Simulation summary

crystal; space group; system; theory; remark; result
CuAu-type IrNb; -; Bi atom occupying an Ir lattice site, 1-in-16 replacement; HISS; -; N(E) within ~0.4 eV of EF 0.522 states/eV per atom
Nb2Ti3C4; C2/m; Si atom occupying a C lattice site (Si_C) (next to 1 Nb and 5 Ti), substituted fraction x = 1/12; r2SCAN+rVV10; -; N(E) within ~0.4 eV of EF 0.356 states/eV per atom
Mo2P3; P-6m2; Te atom occupying a P lattice site (Te_P) (6-fold site), substituted fraction x = 1/21; AM05; -; N(E) within ~0.4 eV of EF 0.289 states/eV per atom
Al4MgCa; F-43m; neutral antisite Mg on the Al sublattice (Mg_Al), 48-atom supercell; optB88-vdW; -; N(E) within ~0.4 eV of EF 0.527 states/eV per atom
GaZnRh4Sc2; P4/mmm; neutral antisite Rh on the Ga sublattice (Rh_Ga), 32-atom supercell; r2SCAN+SOC; -; N(E) within ~0.4 eV of EF 0.486 states/eV per atom
PtCo4Ti; F-43m; neutral Pt vacancy (V_Pt), 24-atom supercell; r²SCAN; doubtful; "N(E) within ~0.4 eV of EF 0.905 states/eV per atom; electron spin polarization in an energy window around EF -55.87 %; total spin moment per cell 23.97 μB; maximum local spin moment 1.856 μB"
Bi8Ni3Ca4; P-4m2; neutral Ni vacancy (V_Ni) (site 3 of 3), 30-atom supercell; BEEF-vdW; -; N(E) within ~0.4 eV of EF 0.623 states/eV per atom
Al3MoSc2; R-3m; Nb atom occupying a Sc lattice site (Nb_Sc), substituted fraction x = 1/16; r2SCAN+D3(BJ)-ATM; -; N(E) within ~0.4 eV of EF 0.652 states/eV per atom
Nb2Ti3CN4; I4mm; neutral Ti vacancy (V_Ti) (site 3 of 3), 50-atom supercell; r²SCAN; -; N(E) within ~0.4 eV of EF 0.367 states/eV per atom
Ni2Hf3Si4; C2/m; -; r²SCAN; -; N(E) within ~0.4 eV of EF 0.343 states/eV per atom
Zn3Cu4; I4/mmm; neutral antisite Cu on the Zn sublattice (Cu_Zn) (next to 10 Cu and 4 Zn), 35-atom supercell; PBEsol; -; N(E) within ~0.4 eV of EF 0.277 states/eV per atom
LaAuBi2; P4/nmm; -; BEEF-vdW; -; N(E) within ~0.4 eV of EF 0.427 states/eV per atom
Sc5Si3; P63/mcm; Ca atom occupying a Sc lattice site (Ca_Sc) (8-fold site), substituted fraction x = 1/30; HSE06; -; N(E) within ~0.4 eV of EF 0.418 states/eV per atom
AlB2-type ScB2; P6/mmm; Zn substituting for Sc, 1 in 8; PBEsol; -; N(E) within ~0.4 eV of EF 0.263 states/eV per atom
AlMoTa2N2; P21/m; -; rev-vdW-DF2; -; N(E) within ~0.4 eV of EF 0.376 states/eV per atom
Hf3Ta4C7; R-3m; -; HSE06; -; N(E) within ~0.4 eV of EF 0.201 states/eV per atom